Calculated properties

We ran harmonic transition-state theory on rev-vdW-DF2 on the reaction H2O* + I* → HI* + OH* on Si-terminated NbSi2(10-12) (remark: this method missed its lab check on barriers) and found that its log10 of the forward reaction rate per site in s⁻¹ at unit coverages and 200 °C is 5.5, its log10 of the forward reaction rate per site in s⁻¹ at unit coverages and 300 °C is 6.6, its log10 of the forward reaction rate per site in s⁻¹ at unit coverages and 400 °C is 7.3 and its log10 of the reverse reaction rate per site in s⁻¹ at unit coverages and 300 °C is 11.0.
We ran transition-state theory on ωB97M-V//r2SCAN+rVV10 on MoO2Cl2 adsorbed on a full inhibitor layer of 1,3-diisopropylimidazol-2-ylidene (bound by IiPr → IiPr*; 0.9 per nm²) on amorphous Al2O3 with 7.2×10¹⁴ OH/cm² (1.11 nm² cell, gas at 10 Pa) (remark: not checked against measurements; one patch of a glass that a learned potential made; the slab has a lower form; with estimated vibrations) and found that its log10 of the fractional coverage of physisorbed or chemisorbed intact molecules in equilibrium with the gas at 400 °C, not counting reactions is -0.5.
When an O atom (bonded to 4 In; to 3 In and 1 Zn without the defect; 2.72 Å from the defect) at interstitial H (charge -1; as a hydroxyl; nearest metals In at 2.6 Å, Ga at 2.6 Å, Ga at 2.8 Å, In at 2.8 Å and In at 3.1 Å) in amorphous 10:1:1 indium-gallium-zinc oxide is calculated with LAK on r2SCAN geometries (remark: such values missed their lab check; a learned potential made the glass; it may ionize in a larger cell; metals trap two of the electrons, and in HSE06 such forms are almost never as stable as charge +1; includes a lasting rearrangement of the glass), the ¹⁷O quadrupolar coupling constant C_Q is 2.89 MHz.
We ran harmonic transition-state theory on r2SCAN+rVV10//rev-vdW-DF2 on the reaction WCl6* + SiH3* → WCl5* + SiH3Cl* on the Si-terminated tetragonal WSi2(112) surface (remark: the same calculation in rev-vdW-DF2 missed its lab check on barriers; no saddle, as the path falls straight to the products) and found that its log10 of the forward reaction rate per site in s⁻¹ at unit coverages and 200 °C is 9.8, its log10 of the forward reaction rate per site in s⁻¹ at unit coverages and 300 °C is 10.0, its log10 of the forward reaction rate per site in s⁻¹ at unit coverages and 400 °C is 10.1 and its log10 of the reverse reaction rate per site in s⁻¹ at unit coverages and 300 °C is 8.4.
When the reaction [C5H7O2]* + Mo(NtBu)2(NMe2)2 → NMe2* + [C5H7O2]Mo(NtBu)2(NMe2)* (Mo(NtBu)2(NMe2)2 = bis(tert-butylimido)bis(dimethylamido)molybdenum) at a full inhibitor layer of acetylacetone (enol) (bound by Hacac → C5H7O2* + ½ H2; 2.7 per nm²), less one molecule per cell, on bare W(110) (1.48 nm² cell, gas at 10 Pa) is calculated with transition-state theory on optB88-vdW//r2SCAN+rVV10 (remark: not checked against measurements; from a constrained structure, not a true saddle; with estimated vibrations), the log10 of the net rate per site in s⁻¹ at 150 °C, ignoring competing reactions is -24.1, the log10 of the net rate per site in s⁻¹ at 250 °C, ignoring competing reactions is -20.7 and the log10 of the net rate per site in s⁻¹ at 350 °C, ignoring competing reactions is -18.4.
When the aqueous cleavage of the Si-N bond of Si(NH2)2F-NHSiH3 (a cluster model of silicon nitride) by NH2OH (by its O) (3 further explicit waters, etchant at 1 mol/L, associative path) is calculated with ωB97M-V/SMD//B3LYP-D4 (remark: this method missed its lab check), the Gibbs free energy change from the separated reactants to the product complex at 25 °C is -27.2 kJ/mol.
When a surface In atom (bonded to 4 O, and to I of the adsorbate; 0.7 Å below the adsorbate-free surface's top heavy atom) beside reacted SiH2I2 (split into SiH2 (on O), I (on Zn) and I (on In)) on a-InGaZnO4 with OH coverage of 6.9 nm⁻² (coverage 0.86 per nm²) is calculated with HSE06 ΔSCF on r2SCAN+rVV10 geometries (remark: its lab check passed, but had no case like this; one small patch, and a learned potential made the glass; the surface is metastable, as it has a lower form; other products may be lower), the ΔEB(In 3d5/2) relative to the substrate line is 0.76 eV.
We ran PBEsol ΔSCF on r2SCAN+rVV10 geometries on a C atom (in CH3AlCl; bonded to 3 H and Al) of reacted AlMe2Cl (split into CH3AlCl (on Ge) and CH3 (on Ge)) on bare Ge(100), with buckled dimers (p(2×2)) (coverage 0.78 per nm²) (remark: its lab check passed, but had no case like this; other products may be lower) and found that its C 1s XPS peak position on a binding-energy scale zeroed at the adsorbate-free surface's vacuum level and calibrated with one measured line is 287.83 eV.
We ran ωB97M-V//ωB97X-D3(BJ) on gaseous TaOCl (name: chlorooxotantalum) (remark: a ground state's spin is unsure; spin-contaminated; lacks the spin-orbit correction) and found that its tantalum 6s content of the orbital vacated by vertical electron removal is 46 %, its tantalum 5d content of the orbital vacated by vertical electron removal is 43 %, its hole-orbital weight outside the occupied free-atom shells (vertical ionization) is 6 % and its rms radius of the hole orbital for vertical ionization is 1.6 Å.
We ran rev-vdW-DF2 on H adsorbed on Ir(111) (1.7 H atoms/nm², most stable site) (remark: this method missed its lab check on pure metals) and found that its ΔE_H = E(H*) − E(*) − ½ E(H2, gas) is -0.48 eV.
When a Ti atom occupying a Ce lattice site (TiCe) in ceria (cerium dioxide) [Fm-3m, No. 225] is calculated with HSE06, the distance between Ti and its nearest neighbor O in the +4 charge state is 1.89 Å, the displacement of Ti from the lattice site in charge state +4 is 0.75 Å, the distance between Ti and its nearest neighbor O in the +3 charge state is 1.85 Å, the displacement of Ti from the lattice site in charge state +3 is 0.72 Å, the distance between Ti and its nearest neighbor O in the +2 charge state is 1.88 Å and the displacement of Ti from the lattice site in charge state +2 is 0.58 Å.
When the reaction COOH* → CO2* + H* on Al-terminated θ-CuAl2(001) is calculated with optB88-vdW//rev-vdW-DF2 (remark: the same calculation in rev-vdW-DF2 missed its lab check), the forward barrier Ea,fwd, referenced to the adsorbed reactant is 0.83 eV.
We ran r2SCAN+rVV10 on Ti_3 cluster on low-cristobalite SiO2(101) with 4.9 single silanol groups per square nanometre (lowest form found, unreacted with the surface) (remark: this method missed its lab check; rests on an intact structure that is metastable against reacting with the surface; the flat form isn't level) and found that its Eb/n relative to isolated adatoms (positive = attractive) is 1.34 eV, its formation energy per atom with respect to bulk metal is 2.59 eV and its average binding energy per atom of the supported cluster, free-atom reference (positive = bound) is 2.29 eV.
When one Mo-for-Si substitution 2.5 Å deep in tetragonal MoSi2(112) with Si termination is calculated with rev-vdW-DF2 (remark: this method missed its lab check on pure metals), the Mo-for-Si substitution energy vs. solid molybdenum and silicon is 1.89 eV and the solute segregation energy (zero at the corresponding site 4.4 Å deep, negative where this site is more stable) is -0.34 eV.
We ran harmonic transition-state theory on rev-vdW-DF2 on the elementary step CH2N* → HCN* + H* on the Ni-terminated (100) surface of δ-Ni2Si (axes b < a < c) (remark: this method missed its lab check on barriers) and found that its lg(k_fwd/s⁻¹) at 200 °C is 6.8, its lg(k_fwd/s⁻¹) at 300 °C is 7.9, its lg(k_fwd/s⁻¹) at 400 °C is 8.7 and its log10 of the reverse reaction rate per site in s⁻¹ at unit coverages and 300 °C is 8.4.
When the aqueous cleavage of the Si-N bond of Si(NHSiH3)2F-NHSiH3 (a cluster model of silicon nitride) by water (helped by NH4⁺) (3 further explicit waters, etchant at 1 mol/L, associative path) is calculated with PBE0-D3(BJ)/SMD//B3LYP-D4 (remark: this method missed its lab check; in ωB97M-V/SMD it lies below a neighboring minimum, so is no barrier from that side), the G(TS2) − G(separated reactants) for H transfer at 25 °C is 65.2 kJ/mol and the ΔG(separated reactants → TS3) at 25 °C with 2 H transfers in TS3 is 58.4 kJ/mol.
We ran rev-vdW-DF2//r2SCAN+rVV10 on MoO2Cl2 adsorbed on a full inhibitor layer of (diethylamino)trimethylsilane (bound by SiMe3(NEt2) → C4H10N* + SiC3H9*; 1.3 per nm²), less one molecule per cell, on clean molybdenum (110) surface (1.54 nm² cell) (remark: not checked against measurements) and found that its non-dissociative adsorption energy (negative if bound) is -4.34 eV.
We ran rev-vdW-DF2//r2SCAN+rVV10 on Si2H6 adsorbed on a free monolayer of MoS2, with one top S in 16 missing (coverage 0.72 per nm², reacted: split into SiH2 (on Mo) and SiH4 (unbound), 1 Si-H and 1 Si-Si bonds opened and 1 Si-H bond formed) (remark: not checked against measurements; other products may be lower) and found that its reactive adsorption energy from the gas (negative if exothermic) is -1.12 eV.
We ran transition-state theory on r2SCAN+rVV10 on the reaction Si-H + H2O → Si-OH + H2 of one molecule with one Si-H bond in hydrogenated amorphous silicon carbide (SiC:H) with 42% H (modelled as Si40C44H60) (at one 1.48 Å bond picked as typical, with the attacked Si bonded to H at 1.48, C at 1.87, C at 1.89 and C at 1.90 Å, and the leaving H to 1 Si) (remark: not checked against measurements; the glass is a bond-switching model; other bonds change too; no tunnelling or back reaction) and found that its base-10 logarithm of the ZPE-inclusive rate prefactor in s⁻¹ at 25 °C is 12.4, its log10 of the reaction rate constant k in s⁻¹ at 400 °C, starting from the molecular precursor state beside the bond is -8.1, its decadic logarithm of the rate in s⁻¹, normalised per bond, with the dissolved molecules in equilibrium with 1 bar of gas at 400 °C is -12.5, its base-10 logarithm of the ZPE-inclusive rate prefactor in s⁻¹ at 400 °C is 11.7, its log10 of the reaction rate constant k in s⁻¹ at 900 °C, starting from the molecular precursor state beside the bond is 0.1 and its decadic logarithm of the rate in s⁻¹, normalised per bond, with the dissolved molecules in equilibrium with 1 bar of gas at 900 °C is -4.9.
When Cu2Al3 [P-3m1] is calculated with RPBE (remark: not checked against measurements), the e-ph coupling constant is 0.289, the λtr along the a axis is 0.300, the transport EPC constant λtr (c axis) is 0.305 and the ω_log is 17.4 meV.
When a vacancy of Ge in alpha-quartz GeO2 [P3121] (charge -1, spin 1/2, about C1 symmetry, nucleus: O with 1 O at 1.45 Å and 1 Ge at 1.81 Å, part of the defect, 2.9 Å from the atom with the most spin) is calculated with HSE06 (remark: this charge is never the stable one), the principal component of A(¹⁷O) with the smallest absolute value is -1.32 MHz, the ¹⁷O A-tensor eigenvalue of intermediate magnitude is -1.41 MHz, the ¹⁷O A-tensor eigenvalue of largest magnitude is -5.46 MHz and the core-polarization contribution to the ¹⁷O isotropic hyperfine coupling constant is 0.81 MHz.
When CCHC(CC)CHCHCC* → CCHCCHCHCC* + C2* on Ru(0001) precovered with 7.9 O atoms/nm² (1.02 nm² cell) is calculated with harmonic transition-state theory on rev-vdW-DF2 (remark: this method missed its lab check on clean surfaces' barriers; the layer rearranges into a higher form than its reference, and a lower one may exist), the lg(k_fwd/s⁻¹) at 200 °C is -2.9, the lg(k_fwd/s⁻¹) at 300 °C is 0.0, the lg(k_fwd/s⁻¹) at 400 °C is 1.9 and the log10 of the reverse reaction rate per site in s⁻¹ at unit coverages and 300 °C is 5.9.
We ran r2SCAN on an O atom (bonded to 2 In and 2 Zn; 2.97 Å from the defect) at an O vacancy holding one H (charge +1; as H on metal; the missing O was bonded to 3 In and 1 Zn; nearest metals In at 2.0 Å, In at 2.2 Å, Zn at 2.3 Å, In at 2.4 Å and Zn at 3.2 Å) in amorphous In-Ga-Zn oxide (In:Ga:Zn = 4:1:1) (remark: not checked against measurements; a learned potential made the glass; without the cell's charged background, about 0.2 eV higher per unit of positive charge; with the core hole its sign may differ) and found that its O 1s binding energy shift without final-state effects, relative to the O average in the defect-free film is -0.16 eV and its initial-state O 1s core-level shift (CLS) from the same atom's binding energy in the pristine structure is 0.02 eV.
We ran HSE06 on r2SCAN geometries on a Ga atom (bonded to 4 O at 1.80 to 1.89 Å) in amorphous In-Ga-Zn oxide (In:Ga:Zn = 3:1:1) (defect-free, quenched sample 4) (remark: such values missed their lab check; a learned potential made the glass) and found that its ⁷¹Ga NMR quadrupolar coupling parameter C_Q is -25.5 MHz.